compound & symmetry & system & functional & result \\
\hline
NiSb2 & Fm-3m & with the lattice vectors of PtSb2 & optB88-vdW & frequency of the lowest Γ-point optical mode (negative values denote imaginary frequencies) 79.46 cm⁻¹ \\
CaPtPb2O6 & Cmmm & under uniaxial strain of +3% in the [100] direction & MACE-MPA-0 (machine-learned potential) & frequency of the lowest Γ-point optical mode (negative values denote imaginary frequencies) 59.66 cm⁻¹ \\
BaZnTe2O7 & Ama2 & -2% (001) biaxial strain & GGA-PBEsol & frequency of the lowest Γ-point optical mode (negative values denote imaginary frequencies) 43.92 cm⁻¹ \\
Al3As2Sb & I-4m2 & +0.75% (110) biaxial strain & r²SCAN & frequency of the lowest Γ-point optical mode (negative values denote imaginary frequencies) 77.93 cm⁻¹; isotropic average of the lattice thermal conductivity tensor at 300 K 47.34 W/m·K; κ_lat ⊥ c at 300 K 54.06 W/m·K; direction-averaged lattice contribution to the thermal conductivity at 300 K with every element isotopically pure 48.35 W/m·K \\
TaIrSi & F-43m & [111] axis strained by -4.5%, remaining dimensions unchanged & r²SCAN & frequency of the lowest Γ-point optical mode (negative values denote imaginary frequencies) 214.3 cm⁻¹ \\
MnCo & Pmma & +1% biaxial strain in (001), no Poisson relaxation & HSEsol & frequency of the lowest Γ-point optical mode (negative values denote imaginary frequencies) 162.4 cm⁻¹ \\
Mg2TaAlB8 & P6/mmm & - & SevenNet-l3i5 (machine-learned potential) & frequency of the lowest Γ-point optical mode (negative values denote imaginary frequencies) 65.33 cm⁻¹ \\
Ti4Te3Se & C2 & - & HSE & frequency of the lowest Γ-point optical mode (negative values denote imaginary frequencies) 105.5 cm⁻¹ \\
TiHf2 & Cmmm & - & GGA-PBEsol & frequency of the lowest Γ-point optical mode (negative values denote imaginary frequencies) -48.92 cm⁻¹ \\
Sr2AlTaO6 & R-3 & - & GGA-PBEsol & frequency of the lowest Γ-point optical mode (negative values denote imaginary frequencies) -41.08 cm⁻¹; average electronic part of the relative permittivity 4.386; polarization-averaged long-wavelength refractive index 2.094; birefringence Δn (n_e − n_o) -0.001 \\
MgWS4 & P2/c & -1.5% (100) biaxial strain & r²SCAN & frequency of the lowest Γ-point optical mode (negative values denote imaginary frequencies) 39.31 cm⁻¹ \\
CaMnSn & P4/nmm & with the lattice vectors of CaRhSn & MACE-MPA-0 (machine-learned potential) & frequency of the lowest Γ-point optical mode (negative values denote imaginary frequencies) 49.64 cm⁻¹ \\